With PBE, we obtain for Al₃Ga₂ in C2/m, no. 12 (remark: doubtful) a density of states within about 0.4 eV of the Fermi energy of 0.361 states/eV per atom.
With PBE, we obtain for HgCd₃Te₄ in Pm-3m, no. 221 (remark: doubtful) a density of states within about 0.4 eV of the Fermi energy of 0.369 states/eV per atom.
With PBE, we obtain for Al₂TaTi in Pmmm, no. 47 a density of states within about 0.4 eV of the Fermi energy of 0.635 states/eV per atom.
With WC, we obtain for Y₂Mg₈CaBa in P3m1, no. 156 a density of states within about 0.4 eV of the Fermi energy of 0.879 states/eV per atom and a mixing enthalpy with respect to P-6m2 CaMg₄Y and P-6m2 BaMg₄Y of 2.667 meV atom⁻¹.
Calculations on Sn3SiGe4 in P3m1 with LDA (remark: doubtful) yield a density of states within about 0.4 eV of the Fermi energy of 0.120 states/eV per atom.
Calculations on neutral vanadium on the Si site (next to 1 Co and 3 Ni) in NiCoV₂Si₂ in R3m, no. 160 (24-atom simulation cell) with LAK yield a density of states within about 0.4 eV of the Fermi energy of 0.315 states/eV per atom, a spin polarization near the Fermi level of 47.59 %, a net magnetic moment of the simulation cell (spin only) of 4.979 μ_B and a highest spin magnetic moment among all atomic sites of 1.902 μ_B.
With PBE+D4, we obtain for a neutral In vacancy (site 3 of 3) in InGaTe2 in Pm (24-atom cell) a density of states within about 0.4 eV of the Fermi energy of 0.359 states/eV per atom.
With RPBE, we obtain for Al substituting for Cu (site 1 of 5) in MgCu5S6 in Cm (20% Al) a density of states within about 0.4 eV of the Fermi energy of 0.626 states/eV per atom.
Calculations on Pt substituting for Au in InAuTe₂ in R3m, no. 160 (1/7 substitution) with PBEsol yield a density of states within about 0.4 eV of the Fermi energy of 0.219 states/eV per atom.
Calculations on a neutral Ni-site vacancy in Ni₂B in I4/mcm, no. 140 (24-atom simulation cell) with PBE yield a density of states within about 0.4 eV of the Fermi energy of 0.629 states/eV per atom.
With PBEsol, we obtain for C15 ZrZn2 in Fd-3m (remark: doubtful) a density of states within about 0.4 eV of the Fermi energy of 0.941 states/eV per atom.
With LDA, we obtain for Ga substituting for Sn (next to 2 C) in Sn2Si2CGe3 in Pmm2 (12.5% Ga) a density of states within about 0.4 eV of the Fermi energy of 0.165 states/eV per atom.
Calculations on Mn substituting for Nb in NbZrC₂ in R-3m, no. 166 (1/7 substitution) with PBE yield a density of states within about 0.4 eV of the Fermi energy of 0.312 states/eV per atom, a spin polarization near the Fermi level of -2.64 %, a net magnetic moment of the simulation cell (spin only) of 2.24 μ_B and a highest spin magnetic moment among all atomic sites of 2.360 μ_B.
With PBE, we obtain for Sc substituting for Nb in NbZrO4 in P-4m2 (under -2.4% of biaxial strain in the (001) plane, 1 in 4) (remark: doubtful) a density of states within about 0.4 eV of the Fermi energy of 0.337 states/eV per atom.
Calculations on Sc substituting for Hf in C15 Zn₂Hf (1/8 substitution) with PBEsol (remark: doubtful) yield a density of states within about 0.4 eV of the Fermi energy of 0.906 states/eV per atom.
With r2SCAN+rVV10, we obtain for a substitutional Cu dopant in fcc Au (1/27 substitution) (remark: doubtful) a density of states within about 0.4 eV of the Fermi energy of 0.327 states/eV per atom.
With r²SCAN, we obtain for W2TaMo in Ama2 a density of states within about 0.4 eV of the Fermi energy of 0.656 states/eV per atom and a mixing enthalpy with respect to Ama2 WMo and Ama2 WTa of 9.214 meV atom⁻¹.
Calculations on Re₂Nb₂TaSc in Imm2, no. 44 with optB88-vdW yield a density of states within about 0.4 eV of the Fermi energy of 0.563 states/eV per atom.
Calculations on Ta substituting for Nb in NbYB₄ in Pmmm, no. 47 (1/4 substitution) with PBEsol yield a density of states within about 0.4 eV of the Fermi energy of 0.140 states/eV per atom.
With r2SCAN+rVV10, we obtain for neutral Nb on the Ta site in Co₆NbTa in P4/mmm, no. 123 (32-atom simulation cell) a density of states within about 0.4 eV of the Fermi energy of 0.880 states/eV per atom.
Calculations on Ga substituting for Si (9-fold site) in HfReSi in P-62m (16.7% Ga) with r²SCAN yield a density of states within about 0.4 eV of the Fermi energy of 0.354 states/eV per atom.
Calculations on TiZrHfN₃ in P3m1, no. 156 with PBE yield a density of states within about 0.4 eV of the Fermi energy of 0.339 states/eV per atom.
With PBEsol, we obtain for a neutral Cu interstitial in Mg3Cu2As2Te in P4/mmm (32-atom cell) a density of states within about 0.4 eV of the Fermi energy of 0.206 states/eV per atom.
Calculations on a neutral P-on-Fe antisite in LaFe4P12 in Im-3 (34-atom cell) with LDA (remark: doubtful: the average over energy may be far from the value at the Fermi level itself, and can even change the other way) yield a density of states within about 0.4 eV of the Fermi energy of 0.144 states/eV per atom.
Calculations on Ni substituting for Fe in CsCl-type CoFe (1/16 substitution) with PBEsol yield a density of states within about 0.4 eV of the Fermi energy of 0.761 states/eV per atom, a spin polarization near the Fermi level of -54.77 %, a net magnetic moment of the simulation cell (spin only) of 68.48 μ_B and a highest spin magnetic moment among all atomic sites of 2.720 μ_B.
Calculations on Pb substituting for In (site 5 of 5) in In₅CuNi₆ in Pmm2, no. 25 (Pb doping level: 20%) with PBEsol yield a density of states within about 0.4 eV of the Fermi energy of 0.500 states/eV per atom.
Calculations on P substituting for N (site 3 of 4) in WMo7N8 in Pmm2 (6.25% P) with r²SCAN yield a density of states within about 0.4 eV of the Fermi energy of 0.404 states/eV per atom.
With PBEsol, we obtain for Si substituting for Al in AlCo in P2₁3, no. 198 (Si doping level: 25%) a density of states within about 0.4 eV of the Fermi energy of 0.854 states/eV per atom.
With PW91, we obtain for Nb₃Ti₂HfC₃N₃ in Cm, no. 8 a density of states within about 0.4 eV of the Fermi energy of 0.324 states/eV per atom.
Calculations on O substituting for N in NbZrN₂ in P-6m2, no. 187 (1/18 substitution) with PBE yield a density of states within about 0.4 eV of the Fermi energy of 0.385 states/eV per atom.
Calculations on neutral interstitial C in Si₄Ge₃C in P-43m, no. 215 (32-atom simulation cell) with PBEsol yield a density of states within about 0.4 eV of the Fermi energy of 0.213 states/eV per atom.
Calculations on Sc4Ir7Si6 in Im-3m with r2SCAN+SOC yield a density of states within about 0.4 eV of the Fermi energy of 0.423 states/eV per atom.